Calculated properties

crystal; system; method; remark; electron-impact TICS at 70 eV [Å²]; electron-impact TICS at 100 eV [Å²]; electron-impact TICS at 200 eV [Å²]; electron-impact TICS at 500 eV [Å²]; electron-impact TICS at 1000 eV [Å²]
gaseous AlMe2I; name: iododimethylaluminium; binary-encounter-Bethe (BEB) theory on G0W0 levels//ωB97X-D3(BJ); not checked against measurements; 15.1; 14.1; 10.4; 5.82; 3.45
gaseous SiCl(OEt); name: chloro(ethoxo)silicon; binary-encounter-Bethe (BEB) theory on G0W0 levels//ωB97X-D3(BJ); not checked against measurements; 14.0; 13.6; 10.6; 6.19; 3.73
gaseous Ga(allyl)Me2; name: (allyl)dimethylgallium; binary-encounter-Bethe (BEB) theory on G0W0 levels//ωB97X-D3(BJ); not checked against measurements; 18.0; 17.5; 13.9; 8.33; 5.14
gaseous SnH3(NEt2); name: (diethylamido)trihydridotin; binary-encounter-Bethe (BEB) theory on G0W0 levels//ωB97X-D3(BJ); not checked against measurements; 19.7; 18.9; 14.6; 8.37; 5.02